* monoclinic GaB2N2P (space group Cm): rVV10 mean distance from the Ga site to its 2 nearest neighbours 1.912 Å